ωB97M-V//ωB97X-D3(BJ) predicts that SiCl<sub>2</sub> → SiCl + Cl (gas phase) (remark: not checked against measurements) has a bond dissociation energy (BDE) at 0 K of 4.54 eV.
ωB97M-V//ωB97X-D3(BJ) gives the gas-phase dissociative electron attachment e⁻ + InEt2(hmds) → InEt(hmds) + C2H5⁻ (hmds: bis(trimethylsilyl)amido) (remark: not checked against measurements) a thermodynamic threshold (T = 0 K) of 2.76 eV.
r2SCAN+rVV10 predicts that polar orthorhombic (Pca21) ZrO2 with Ca on 3.12% of the cation sites and compensating vacancies on 1.56% of the O sites ((111) film at +2% biaxial strain, one quasi-random Zr31CaO63 cell) has a mean Z* of Ca of 2.53 e, a mean Z* of Zr of 5.34 e and a mean Z* of O of -2.67 e.
transition-state theory on r2SCAN+rVV10 gives the reaction HfCp(NMe2)3 → Hf(C5H5)(NMe2)2* + NMe2* (HfCp(NMe2)3 = (cyclopentadienyl)tris(dimethylamido)hafnium) at a full inhibitor layer of 2,2,6,6-tetramethyl-3,5-heptanedione (enol) (bound by Hthd → C11H19O2* + ½ H2; 1.3 per nm²) on bare W(110) (1.48 nm² cell, gas at 10 Pa) (remark: not checked against measurements; from a constrained structure, not a true saddle; the inhibitors move aside, over an unknown barrier; with estimated vibrations) a log10 of the forward prefactor in s⁻¹ at 250 °C, with the adsorbed state as the initial state of 8.2 and a lg(k/s⁻¹) for the reaction starting from the adsorbed state, 250 °C of -23.0.
rev-vdW-DF2 predicts that the band of the Si-H stretch of SiH3 bonded to Si (one mode per cell) at the reacting site before the step SiH3* → SiH* + H2(g) (at two bonded surface atoms (Si-SiH3 and Si-H)) on H-terminated Si(110) (apart from the reaction site) (1.3 nm² surface cell) has a mean bond length ⟨r⟩ of the stretching bonds of 1.491 Å.
r2SCAN on r2SCAN+rVV10 geometries gives one H2O molecule in amorphous SiO2 with one OH group to six Si (modelled as Si36O75H6) (at one cell's lowest site, centred 2.45 Å from the nearest atom of the undisturbed glass, closest contact O to H 1.73 Å) (remark: not checked against measurements; the glass is a bond-switching model) a solution energy (relative to the free gas, negative if bound) of -0.57 eV.
PBEsol gives a single W adatom supported on a MoS<sub>2</sub> monolayer sheet (unreacted with the surface) (remark: the same calculation in r2SCAN+rVV10 missed its lab check; rests on an intact structure that is metastable against reacting with the surface) a −E<sub>ads</sub>, relative to the free atom (positive for stable adsorption) of 2.55 eV.
HSE06 (partly with r2SCAN force constants) + T-matrix and Boltzmann transport predicts that a titanium-for-tin substitution in rutile SnO<sub>2</sub> (defect conc. 1E20/cm³, charge 0) (remark: the same calculation in r2SCAN missed its lab check) has a κ<sub>lat</sub> perpendicular to c at 300 K of 37.3 W/m·K and a lattice thermal conductivity along the c axis at 300 K of 54.4 W/m·K.
transition-state theory on rev-vdW-DF2//r2SCAN+rVV10 predicts that MoO2Cl2 adsorbed on a full inhibitor layer of benzaldehyde (bound by benzaldehyde → C7H5O* + ½ H2; 2.0 per nm²) on bare Mo(110) (1.54 nm² cell) (remark: not checked against measurements; with estimated vibrations) has an E<sub>a</sub>(molecular desorption, 400 °C) in the Arrhenius rate law of 2.13 eV, a log10 of the molecular desorption rate constant in s⁻¹ at 250 °C of -2.3, a log10 of the molecular desorption rate constant in s⁻¹ at 400 °C of 2.3 and a log10 of the molecular desorption rate constant in s⁻¹ at 550 °C of 5.1.
ωB97X-D3(BJ) gives gaseous NHBr (name: bromohydridonitrogen) a mode 1 harmonic frequency (3 modes sorted low to high) of 689 1/cm, a mode 2 harmonic frequency (3 modes sorted low to high) of 1226 1/cm and a mode 3 harmonic frequency (3 modes sorted low to high) of 3419 1/cm.
r2SCAN+rVV10 gives the reaction [C6H6N]* + Mo(NMe2)4 → NMe2* + [C6H6N]Mo(NMe2)3 (Mo(NMe2)4 = tetrakis(dimethylamido)molybdenum) at a full inhibitor layer of aniline (bound by aniline → C6H6N* + ½ H2; 4.5 per nm²) on pristine TiN(100) (surface cell area 1.78 nm²) (remark: not checked against measurements; from a constrained structure, not a true saddle; its electronic state is in doubt) an E<sub>a</sub> from the adsorbed state of 4.13 eV.
r²SCAN gives a single H trapped at an O vacancy in amorphous In–Zn–O with an In:Zn cation ratio of 1:2 (total charge -1, r(H–Zn) = 1.66 Å, r(H–In) = 2.06 Å, r(H···O) = 2.65 Å to the nearest O) (remark: a learned potential made the glass; this method's wavenumbers just missed their lab check) an ω<sub>max</sub> of H (harmonic) of 1462 1/cm and a Bader charge of the hydrogen atom of -0.50 e.
r²SCAN predicts that interstitial Si in W2C (P-31m) (remark: not checked against measurements) has a Si defect formation energy (reference: elemental bulk Si) of 4.13 eV.
RPBE//rev-vdW-DF2 predicts that the reaction cyclo[C(CH2CH3)(SiI2)CHCHCHCH]* → cyclo[C(CH2CH3)(SiI)CHCHCHCH]* + I* on Ru/Si-terminated CsCl-type RuSi(110) (remark: not checked against measurements) has a surface reaction energy ΔE, each adsorbate in its own cell of 0.00 eV.
r2SCAN+rVV10 gives the reaction SiH2* → SiH* + H* (decomposition of an adsorbed fragment; the group's H moves to a surface Si atom that is bonded to its site) bridging neighbouring atoms of two dimers in one row (Si and Si) on otherwise clean Si(001)-2×1 in which one P atom sits in the nearest like top site that has no bond to the site (2.36 nm² supercell) (remark: not checked against measurements) a reaction energy for forming the product at the most favourable site found of -0.36 eV.
PBE0-D3(BJ)//ωB97X-D3(BJ) gives dissociative electron attachment to gas-phase GeCl<sub>3</sub>(OSiH<sub>3</sub>) forming SiH<sub>3</sub>O⁻ and GeCl<sub>3</sub> (remark: not checked against measurements) a thermodynamic threshold (T = 0 K) of 1.06 eV.
HSE06 predicts that ZrO<sub>2</sub> in the tetragonal P42/nmc structure with Cd replacing 3.12% of the cations, charge-balanced by vacancies on 1.56% of the O sites (unstressed, disorder represented by a single Zr<sub>31</sub>CdO<sub>63</sub> quasirandom cell) (remark: not checked against measurements) has a mean optical dielectric constant of 4.70.
ωB97M-V//ωB97X-D3(BJ) predicts that a ligand-exchange intermediate for MoO<sub>2</sub>I<sub>2</sub>(g) + BH<sub>3</sub>(g) → MoH(O)<sub>2</sub>I(g) + BH<sub>2</sub>I(g) (singlet, both breaking and forming bonds present) (remark: not checked against measurements) has a ΔH(298 K) relative to separated reactants of -51.8 kJ/mol.
transition-state theory on r2SCAN+rVV10 predicts that the reaction O-[C3H9Si]* + HfCp(NMe2)3 → O-Hf(C5H5)(NMe2)2* + [C3H9Si]NMe2 (HfCp(NMe2)3 = (cyclopentadienyl)tris(dimethylamido)hafnium) at a full inhibitor layer of (dimethylamino)trimethylsilane (bound by SiMe3(NMe2) + H* → SiC3H9* + C2H7N; 2.8 per nm²), less one molecule per cell, on amorphous SiO2 with 4.1 OH per nm² (1.45 nm² cell, gas at 10 Pa) (remark: not checked against measurements; one patch of a glass that a learned potential made; the slab has a lower form; with estimated vibrations) has a log10 of the forward prefactor in s⁻¹ at 250 °C, with the adsorbed state as the initial state of 11.5 and a lg(k/s⁻¹) for the reaction starting from the adsorbed state, 250 °C of -13.5.
LAK + Boltzmann transport with a constant mean free path gives BaIrIn4 (Pmma) (r2SCAN structure, axes b < c < a) (remark: the same calculation in r2SCAN missed its lab check) a Hall carrier concentration n<sub>H</sub> at 295 K (from the magnitude of the mean R<sub>H</sub>) of 0.587 ×10²² cm⁻³ and a Hall mobility at 295 K normalized to a 1 nm mean free path of 3.76 cm2/V·s.
HSE06 predicts that Si in place of C close to the boundary between the SiO<sub>2</sub> film and the 4H-SiC(11-20) substrate (3.7 Å into the 4H-SiC from interface 2, at a site bonded to 4 Si, Fermi level at the VBM of 4H-SiC, against Si and graphite) (remark: one site in one model; includes a wider rearrangement of the stack; not converged with the cell's size; its depth differs with its charge; not checked against measurements) has a formation energy, charge state +4 of -0.87 eV, a formation energy, charge state +3 of -0.07 eV and a formation energy, charge state +2 of 0.78 eV.
r2SCAN+rVV10//rev-vdW-DF2 gives the elementary step Al(CH<sub>3</sub>CH(CH<sub>3</sub>)O)Cl<sub>2</sub>* → Al(CH<sub>3</sub>CH(CH<sub>3</sub>)O)Cl* + Cl* over γ-TiAl(110) with Al termination (remark: this method puts whole depositions too far uphill; the slab's lower magnetic state isn't used) a surface reaction energy ΔE, each adsorbate in its own cell of 0.34 eV.
r2SCAN-D4//ωB97X-D3(BJ) gives the gas-phase dissociative ionization e⁻ + Mn(iPr-amd) → Mn⁺ + iPr-amd + 2 e⁻ (iPr-amd: N,N'-diisopropylacetamidinato) (remark: not checked against measurements) a thermodynamic threshold (T = 0 K) of 10.11 eV.
r2SCAN+rVV10//rev-vdW-DF2 predicts that the reaction AlH(MeCp)* → AlH* + (MeCp)* on Al/Sc-terminated Al3Sc(111) (remark: this method puts whole depositions too far uphill) has a surface reaction energy ΔE, each adsorbate in its own cell of -0.31 eV.